Q: What does rev-vdW-DF2 give for atomic H adsorbed on Ru(0001) precovered with 3.9 CO per nm² (1.02 nm² cell)?
A: The net Bader charge on the adsorbate is -0.25 e, the work function change on adsorption is 0.00 eV and the highest harmonic wavenumber of the adsorbate is 1117 cm-1.

Q: What does DFT-LDA give for wurtzite Al0.75Sc0.25N with Ga on 8.33% of the cation sites ((0001) film at +2% biaxial strain, one quasi-random Al32Sc12Ga4N48 cell, single domain) (remark: the same calculation in r2SCAN+rVV10 missed its lab check)?
A: The piezoelectric constant d33,f of a clamped film (along its normal) is 16.22 pm/V.

Q: What does r²SCAN+rVV10 + spin-orbit coupling give for free-standing 2H-WSe₂ monolayer with Pt at the W site (remark: its spin or shape changed in this method; such values missed their lab check)?
A: The transition level above valence band (+1/0) is -0.06 eV, the transition level below conduction band (+1/0) is 1.48 eV, the transition level relative to the vacuum level (+1/0) is -5.15 eV, the transition level above valence band (0/-1) is 0.94 eV, the transition level below conduction band (0/-1) is 0.48 eV and the transition level relative to the vacuum level (0/-1) is -4.15 eV.

Q: What does rev-vdW-DF2 give for an ordered monolayer of the thiol C10H5F17S (R-SH → RS* + ½ H2, R = 1H,1H,2H,2H-perfluorodecyl) on Ta(110) (clean surface) (Γ = 3.72 molecules nm⁻², 2/cell) (remark: not checked against measurements)?
A: The reaction energy per molecule (from the uncoated surface and the gas, negative if favourable) is -3.47 eV, the reaction energy per area (from the uncoated surface and the gas, negative if favourable) is -12.9 eV/nm² and the work function of the uncoated surface is 5.06 eV.